DFT results

| Crystal | Case | Theory | Result |
|---|---|---|---|
| second intermediate in the aqueous cleavage of the Si-H bond of Si(SiH3)(OH)2-H (a cluster model of silicon) by NH2O⁻ | 3 further explicit waters, etchant at 1 mol/L, associative path; at this point: with the bond broken and a new group on the center | B3LYP-D4/C-PCM | distance between the central Si and the leaving H 3.497 Å |
| second transition state in the aqueous cleavage of the Si-H bond of SiH2(SiH3)-H (a cluster model of silicon) by HF2⁻ with NH4⁺ | 3 further explicit waters, etchant at 1 mol/L, its parts already together, associative path; at this point: Si-H breaks and H transfer | B3LYP-D4/C-PCM | distance between the central Si and the leaving H 1.823 Å; imaginary-mode frequency νi (magnitude) 452 cm^-1 |
| second intermediate in the aqueous cleavage of the Si-H bond of Si(OSiH3)2(SiH3)-H (a cluster model of silicon's native oxide) by OH⁻ with N(CH3)4⁺ | 3 further explicit waters, etchant at 1 mol/L, its parts already together, associative path; at this point: with the bond broken and a new group on the center | B3LYP-D4/C-PCM | distance between the central Si and the leaving H 3.448 Å |
| gas-phase proton-transfer reaction SiH3N(CH3)2 + HBr → SiH2BrN(CH3)2 + H2 | - | ωB97X-D3(BJ) | length of the reacting Si–H bond in the first reactant 1.49 Å; Mayer bond order of the reacting Si-H bond in the first reactant 0.95; Si partial charge in the first reactant (Hirshfeld scheme) 0.34 e; bond distance d(H–Br) (reactant 2, reacting bond) 1.42 Å; Mayer bond order of the second reactant's reacting hydrogen–bromine bond 0.99 |
| the reactant complex of the gas-phase insertion SiH2I2 + SiHCl → SiH2ClSiHI2 | singlet | ωB97X-D3(BJ) | Si-H bond length (bond that breaks during the reaction) 1.47 Å; Si–H Mayer BO (bond cleaved in the reaction) 0.94; interatomic distance for the Si-Si bond made in the reaction 3.75 Å; MBO(Si–Si) for the bond made in the reaction 0.02; Si-H bond distance (bond that forms during the reaction) 3.48 Å; Mayer bond order (MBO) of the Si–H bond created during the reaction 0.00 |
| first transition state in the aqueous oxidation of the Si-H bond of Si(OH)-H on an edge of a ten-atom cage cut from silicon and capped with H, as on a (100) face (a cluster model of silicon) by H2O2 with F⁻ | 3 further explicit waters, etchant at 1 mol/L, its parts already together, multistep oxidation; at this point: Si-O forms and H transfer | B3LYP-D4/C-PCM | distance between the central Si and the leaving H 1.488 Å; imaginary-mode frequency νi (magnitude) 189 cm^-1; d(Si–O) of the forming bond 2.037 Å; angle θ between the incipient bond and the bond to the leaving group (LG) 83 degrees |
| transition state in the aqueous cleavage of the Si-H bond of SiH3-H by HF with H3O⁺ | 3 further explicit waters, etchant at 1 mol/L, its parts already together, direct path with no adduct; at this point: Si-F forms, Si-H breaks and 3 H transfers | B3LYP-D4/C-PCM | distance between the central Si and the leaving H 1.655 Å; imaginary-mode frequency νi (magnitude) 247 cm^-1; d(Si–F) of the forming bond 1.800 Å; angle θ between the incipient bond and the bond to the leaving group (LG) 179 degrees |
| the third intermediate in the aqueous oxidation of the Si-H bond of SiH(NH2)2-H (a cluster model of hydrogen-rich nitride or polysilazane) by H2O2 | 3 further explicit waters, etchant at 1 mol/L, multistep oxidation; at this point: adduct | B3LYP-D4/C-PCM | distance between the central Si and the leaving H 1.494 Å |